Calculated properties

Compound; Method; Remark; Result
Sn single atom + V_S(top) in free-standing 1T-TiS2 monolayer; RPBE on r2SCAN+rVV10 geometries; not checked against measurements; E_b for penetration through the sheet, from the most stable site 3.26 eV
Re adatom on a free-standing 1H-WSe2 monolayer with two neighbouring V_Se2 column vacancies, top and bottom Se missing in each; HSE06+rVV10 on r2SCAN+rVV10 geometries; "not checked against measurements; leaving the opening costs more; at its deepest site the atom has taken the place of one W, which it pushed off"; E_b for penetration through the sheet, from the most stable site 0.69 eV
one nitrogen atom on free-standing monolayer hexagonal BN with a B monovacancy whose 3 surrounding atoms are replaced by O; rev-vdW-DF2 on r2SCAN+rVV10 geometries; "r2SCAN+rVV10 missed the one such barrier measured; the highest hop lies on one face, not in the crossing; the atom probably desorbs more easily than it passes; the top is a crossing of two spin states, not a saddle; changing places with one of the sheet's atoms may be far easier; a lower state that displaces an atom of the sheet isn't counted; partly strain, at r2SCAN+rVV10's lattice constant"; crossing barrier through the membrane from the deepest minimum 1.37 eV